Calculations on Sc6Ge2SiS3 [C2/m] with r²SCAN yield a ρλ along the worst axis of 46.5 ×10⁻¹⁶ Ω m². Calculations on La6AgGa2 [Immm] with r²SCAN yield a ρλ along the worst axis of 47.3 ×10⁻¹⁶ Ω m² and a spin polarization of the current of 10 %. With r²SCAN, we obtain for CuNi2S4 [Cmmm] a ρλ along the worst axis of 77.2 ×10⁻¹⁶ Ω m². Calculations on Zr2AgGa3 [Cm] with r²SCAN yield a ρλ along the worst axis of 33.3 ×10⁻¹⁶ Ω m². Calculations on NiRh4Cu [P4/mmm] with r²SCAN yield a ρλ along the worst axis of 7.02 ×10⁻¹⁶ Ω m² and a spin polarization of the current of -7 %. Calculations on Fe2Al9 [P21/c] with r²SCAN yield a ρλ along the worst axis of 48.6 ×10⁻¹⁶ Ω m² and a spin polarization of the current of 58 %. Calculations on Y6As2P3Te [C2/m] with r²SCAN yield a ρλ along the worst axis of 50.0 ×10⁻¹⁶ Ω m². With r²SCAN, we obtain for Ag2Au5Al [Pbam] a ρλ along the worst axis of 13.8 ×10⁻¹⁶ Ω m². Calculations on LaYS2 [R-3m] with r²SCAN yield a ρλ along the worst axis of 13.3 ×10⁻¹⁶ Ω m². Calculations on BaIn4Ga [Cmcm] with r²SCAN yield a ρλ along the worst axis of 20.9 ×10⁻¹⁶ Ω m². With r²SCAN, we obtain for NbCr2Ni9 [P4/mmm] a ρλ along the worst axis of 45.4 ×10⁻¹⁶ Ω m² and a spin polarization of the current of 30 %. Calculations on Zr8Cu3Zn [P4/mmm] with r²SCAN yield a ρλ along the worst axis of 29.6 ×10⁻¹⁶ Ω m². Calculations on CaLa2Sb2 [P4/mbm] with r2SCAN+rVV10 yield a ρλ along the worst axis of 105 ×10⁻¹⁶ Ω m². Calculations on TaV3C [Pnma] with r²SCAN yield a ρλ along the worst axis of 23.3 ×10⁻¹⁶ Ω m². With r²SCAN, we obtain for CaIr2As2 [P4/nmm] a ρλ along the worst axis of 61.0 ×10⁻¹⁶ Ω m². Calculations on CeRu2Ge2 [I4/mmm] with r²SCAN yield a ρλ along the worst axis of 31.8 ×10⁻¹⁶ Ω m² and a spin polarization of the current of -29 %. Calculations on ordered Ba0.6Ca0.4 [Cmcm] with r²SCAN yield a ρλ along the worst axis of 256 ×10⁻¹⁶ Ω m² and a spin polarization of the current of 62 %. Calculations on Hf4CoNiAs2 [Pm] with r²SCAN yield a ρλ along the worst axis of 34.4 ×10⁻¹⁶ Ω m². Calculations on Pd6Cu5Si [Cmmm] with r²SCAN yield a ρλ along the worst axis of 20.7 ×10⁻¹⁶ Ω m². With r²SCAN, we obtain for Sr2Pd3AuZn4 [P-4m2] a ρλ along the worst axis of 35.7 ×10⁻¹⁶ Ω m². Calculations on Fe3Ni6Al [P2_1/m] with r²SCAN yield a ρλ along the worst axis of 17.0 ×10⁻¹⁶ Ω m² and a spin polarization of the current of 78 %. Calculations on Ca3Au4Bi [R-3m] with r²SCAN yield a ρλ along the worst axis of 27.3 ×10⁻¹⁶ Ω m². With r²SCAN, we obtain for ordered Hf1.5Zr1.5Pt2 [Pm] a ρλ along the worst axis of 19.7 ×10⁻¹⁶ Ω m². With r²SCAN, we obtain for Rh5SnP [P4/mmm] a ρλ along the worst axis of 11.6 ×10⁻¹⁶ Ω m².